Mg4P6N12Te in No. 217 was studied in r2SCAN (remark: signs depend on the cell's orientation), where its purely electronic Pockels coefficient r41 equals -0.75 pm/V. Na2ZnGeO4 in No. 7 was studied in r2SCAN, where its formation energy equals -1.89 eV/atom.